compound	symmetry	system	method	result	measured
ordered MgAs0.5P3.5	P1, no. 1	-2% biaxial strain in the (001) plane	r2SCAN+D3(BJ)	strain energy E_s 6.277 meV/atom; half-trace of the in-plane stress tensor (compression negative) -2.608 GPa	-
Sc3Ru2Zn	P4/mmm, no. 123	-	r2SCAN+D3(BJ)	N(E) within ~0.2 eV of E_F 0.598 states/eV per atom	-
AgZr4InC2	P-6m2, no. 187	-	AM05	formation enthalpy -0.65 eV atom⁻¹	-
K2CdCl2Br2	I4/mmm, no. 139	-	r2SCAN	formation enthalpy -1.79 eV atom⁻¹	-
alpha-lead(II) oxide	-	-	GW (G₀W₀@r2SCAN)	calculated bandgap energy 1.97 eV	band gap 1.96 eV (α, direct)
Li2CdIn	F-43m	-	BEEF-vdW	volume per atom 20.0 Å³/atom	-
TeSe3O8	Pm	-	SevenNet-0+D3(BJ) (machine-learned potential)	volume per atom 14.8 Å³/atom	-
TlCdRhCl6	P312, no. 149	-0.5% biaxial strain in the (10-10) plane	SCAN+rVV10	strain energy E_s 0.271 meV/atom; half-trace of the in-plane stress tensor (compression negative) -0.157 GPa	-